Calculated properties

Calculations on a nearest-neighbor v_O–Y_Zr pair in monoclinic zirconium(IV) oxide (charge 0, spin 1/2, on the O site with 3 Zr at a mean 2.09 Å, about C1 symmetry, nucleus: Zr with 7 O at 2.06 to 2.27 Å, 3.4 Å from the atom with the most spin) with HSE (remark: not checked against measurements) yield a quadrupole coupling eQVzz/h of ⁹¹Zr of -27.1 MHz and a field-gradient asymmetry η of 0.34.